Relaxed structures from a DFT study of C on O's site next to Zn on Ga's site in Ga2O3 (C2/m); on the Ga site with 4 O at a mean 1.84 Å and the O site with 3 Ga at a mean 1.87 Å

They can include metastable forms, forms that only their symmetry keeps from distorting, and reference structures, such as a clean host or a free molecule. Many lattices were held, and may come from another functional. Learned potentials proposed many of the starting structures, and made any amorphous part.

A supercell with the defect (1 C, 67 Ga, 101 O and 1 Zn atoms, net moment 1 μB), relaxed in HSE06:
170
Lattice="-3.3507 -4.5598 -11.2842 -1.3888 -12.1593 5.641 -10.8679 6.0797 -5.6454" pbc="T T T"
Ga -13.51 1.517 -15.273
O -13.06 -4.566 -13.49
O -13.065 -1.523 -13.494
O -13.072 1.515 -13.497
Ga -10.185 -3.03 -12.953
Ga -10.146 0.027 -12.95
O -9.196 -4.552 -12.663
O -9.182 -1.524 -12.67
Ga -13.404 -6.086 -12.33
Ga -13.397 -3.044 -12.332
Ga -13.397 -0.001 -12.335
O -5.383 -4.569 -11.655
O -11.51 0.009 -11.66
O -11.515 -6.088 -11.631
O -11.517 -3.041 -11.649
O -13.578 -7.592 -10.938
O -7.443 -6.079 -10.917
O -13.561 -4.569 -10.914
O -7.44 -3.055 -10.922
O -13.563 -1.519 -10.927
Ga -11.682 1.541 -10.262
Ga -11.681 -10.618 -10.228
Ga -11.691 -7.607 -10.232
Ga -5.548 -6.08 -10.236
Ga -11.681 -4.568 -10.214
Ga -5.543 -3.044 -10.239
Ga -11.677 -1.513 -10.25
O -3.633 -6.079 -9.927
O -9.769 -4.567 -9.917
O -9.77 -1.529 -9.921
O -9.763 1.519 -9.923
O -9.777 -7.609 -9.839
Ga -8.78 -9.134 -9.618
Ga -8.781 -6.084 -9.619
Ga -8.782 -3.048 -9.628
Ga -8.78 -0.015 -9.64
O -12.034 -12.148 -9.084
O -12.036 -9.104 -9.14
O -5.888 -7.599 -9.08
O -5.887 -4.564 -9.084
O -12.028 -3.035 -9.085
O -5.884 -1.532 -9.077
O -12.014 0.016 -9.094
O -11.94 3.082 -9.075
O -12.004 -6.096 -9.039
O -8.279 -12.194 -7.858
O -8.274 -9.151 -7.86
O -8.332 -3.042 -7.853
O -8.336 0.006 -7.859
O -8.338 -6.095 -7.843
Ga -5.437 -13.682 -7.306
Ga -5.426 -10.65 -7.312
Zn -11.605 -9.117 -7.306
Ga -5.426 -7.606 -7.307
Ga -5.428 -4.562 -7.31
Ga -11.569 -3.048 -7.31
Ga -5.447 -1.523 -7.301
Ga -11.571 -0.002 -7.317
Ga -11.557 3.042 -7.29
Ga -11.601 -6.126 -7.247
O -4.438 -12.169 -7.029
O -10.511 -10.673 -7.001
O -4.441 -9.127 -7.016
O -4.444 -6.085 -7.019
O -10.594 -4.568 -7.024
O -4.452 -3.038 -7.016
O -10.586 -1.521 -7.025
O -10.583 1.516 -7.013
O -10.563 4.559 -7.043
Ga -8.661 -13.692 -6.689
Ga -8.647 -10.677 -6.696
Ga -8.609 -7.657 -6.705
Ga -8.67 -4.562 -6.694
Ga -2.552 -3.048 -6.706
Ga -8.675 -1.518 -6.697
Ga -8.679 1.523 -6.703
C -10.563 -7.528 -6.294
O -6.765 -13.705 -6.004
O -6.74 -10.684 -6.007
O -6.772 -7.603 -6.01
O -13.003 -6.045 -5.99
O -6.756 -4.533 -6.018
O -6.788 -1.507 -6.007
O -6.803 1.544 -6.02
O -13 -9.09 -5.942
O -8.81 -12.204 -5.27
O -2.721 -4.57 -5.272
O -8.838 -3.016 -5.284
O -2.802 -1.49 -5.266
O -8.843 0.008 -5.284
O -8.842 3.047 -5.298
O -8.713 -9.256 -5.232
O -8.739 -5.942 -5.231
O -10.908 -7.586 -4.878
Ga -13.235 -7.604 -4.657
Ga -6.927 -12.172 -4.595
Ga -6.897 -9.143 -4.575
Ga -6.909 -6.062 -4.589
Ga -6.957 -3.035 -4.605
Ga -6.975 0.011 -4.593
Ga -6.954 3.056 -4.594
O -5.019 -15.205 -4.274
O -5.017 -12.168 -4.268
O -5.006 -9.115 -4.275
O -5.018 -6.082 -4.269
O -11.16 -4.547 -4.296
O -5.054 -3.04 -4.259
O -11.166 -1.506 -4.281
O -5.076 0.028 -4.258
O -11.159 1.526 -4.273
Ga -4.032 -13.687 -3.978
Ga -4.037 -10.646 -3.981
Ga -10.075 -9.193 -4.034
Ga -4.021 -7.595 -3.977
Ga -10.083 -5.985 -4.013
Ga -4.05 -4.551 -3.98
Ga -10.178 -3.016 -3.992
Ga -4.12 -1.502 -3.96
Ga -10.176 0.008 -3.978
Ga -10.169 3.041 -3.981
O -7.247 -10.659 -3.42
O -7.272 -7.597 -3.441
O -7.259 -4.542 -3.428
O -7.29 -1.514 -3.432
O -7.312 1.535 -3.441
O -9.77 -9.086 -2.254
O -3.611 -13.669 -2.196
O -3.61 -10.626 -2.202
O -3.579 -7.591 -2.203
O -9.766 -6.109 -2.247
O -3.583 -4.544 -2.208
O -9.714 -3.044 -2.222
O -3.592 -1.513 -2.207
O -3.573 1.507 -2.209
Ga -6.824 -7.586 -1.664
Ga -6.81 -4.546 -1.661
Ga -6.836 -1.512 -1.657
Ga -6.83 -10.629 -1.647
O -5.866 -12.156 -1.355
O -5.843 -9.107 -1.367
O -5.828 -6.071 -1.379
O -11.962 -4.561 -1.386
O -5.839 -3.023 -1.339
Ga -3.976 -12.139 -1.057
Ga -10.055 -4.555 -1.055
Ga -3.934 -9.107 -1.041
Ga -10.058 -7.596 -1.035
Ga -3.922 -6.07 -1.048
Ga -3.926 -3.032 -1.042
Ga -3.933 0.001 -1.04
O -2.044 -9.116 -0.366
O -8.176 -7.593 -0.382
O -2.039 -6.072 -0.37
O -8.174 -4.568 -0.407
O -2.036 -3.034 -0.363
O -10.226 -6.081 0.334
O -4.121 -10.616 0.381
O -4.092 -7.594 0.363
O -4.092 -4.554 0.363
Ga -2.219 -10.637 1.035
Ga -2.208 -7.601 1.043
Ga -2.203 -4.56 1.048
O -6.438 -9.107 1.373
O -6.412 -6.088 1.356
Ga -5.457 -10.625 1.67
Ga -5.429 -7.602 1.666
O -2.438 -12.201 2.188
O -2.533 -9.129 2.201
O -2.536 -6.081 2.199
Ga -2.076 -12.163 3.987
